Computed values

r2SCAN+rVV10 gives CrBr₃(0001) [R3̄] grown on SrH₂(001) [Pnma] a work of interfacial separation of 0.353 J/m^2, a shortest interatomic distance across the interface of 3.20 angstrom and an interface dipole barrier of 0.630 eV.

r2SCAN+rVV10 predicts that F-43m YNiSb(110) on P21/m Bi2In4S9(001) has a work of interfacial separation of 1.42 J/m^2, a shortest interatomic distance across the interface of 2.25 angstrom and an interface dipole barrier of -0.991 eV.